Computed values

r2SCAN meta-GGA gives Ga3AlN2P2 (Pm) a harmonic mean of the directional hole effective masses of 0.417 mₑ and a median photon energy hν for optical transitions of 5.649 eV.

HSE06 hybrid DFT predicts that BaOsF6 (barium osmium fluoride) (R-3) (remark: doubtful) has a harmonic mean of the directional hole effective masses of 7.933 mₑ.

HSE06 hybrid DFT predicts that SrCaF4 (strontium calcium fluoride) (P4/mmm) (-1% biaxial strain parallel to (001)) (remark: doubtful) has a harmonic mean of the directional hole effective masses of 2.110 mₑ.

DFT-LDA gives RbKC2O2 (Cmcm) (+1.5% uniaxial strain along [010]) (remark: doubtful) a harmonic mean of the directional hole effective masses of 2.605 mₑ.

r2SCAN+D3(BJ) predicts that Ba2SrS3 (barium strontium sulfide) (P-3m1) has a harmonic mean of the directional hole effective masses of 0.589 mₑ.

HSE06 hybrid DFT gives RbTaP2O8 (C2/m) (ε_[001] = +1%, uniaxial) (remark: doubtful) a harmonic mean of the directional hole effective masses of 3.576 mₑ.

r2SCAN-L predicts that La6O6SeS2 (P-31m) has a harmonic mean of the directional hole effective masses of 1.444 mₑ.

HSE06+D3(BJ) predicts that C32H30O8S2 (P-1) (at 2 GPa) (remark: doubtful) has a harmonic mean of the directional hole effective masses of 5.858 mₑ.

DFT (PBEsol) predicts that Cu2HgSiS2TeSe (P1) (-4.5% equibiaxial strain in (001), other strain components zero) (remark: doubtful) has a harmonic mean of the directional hole effective masses of 0.259 mₑ.

DFT (PBEsol) predicts that ZrMoWO8 (zirconium molybdenum tungsten oxide) (Cm) (ε_[010] = -1.5%, uniaxial) (remark: doubtful) has a harmonic mean of the directional hole effective masses of 1.995 mₑ.

DFT (PBEsol) predicts that CuAgAl2S2Te2 (C2) (P1-ordered, unlike-pair fraction 50%) (remark: doubtful) has a harmonic mean of the directional hole effective masses of 0.481 mₑ.

DFT-LDA gives W4Se5Te3 (Cm) (+3.6% uniaxial strain along [010], other dimensions held) a harmonic mean of the directional hole effective masses of 0.894 mₑ.

EV93 gives BaCdTiSe4 (barium cadmium titanium selenide) (P21/m) (-1% biaxial strain parallel to (100)) a harmonic mean of the directional hole effective masses of 1.222 mₑ.

WC predicts that CdSiF6 (R-3) (remark: doubtful) has a harmonic mean of the directional hole effective masses of 2.598 mₑ.

mBJ predicts that Rb3TcO4 (rubidium technetium oxide) (I-42m) (ε_[100] = +1%, uniaxial) (remark: doubtful) has a harmonic mean of the directional hole effective masses of 8.617 mₑ.

WC predicts that PbSiO3 (Amm2) has a harmonic mean of the directional hole effective masses of 0.338 mₑ.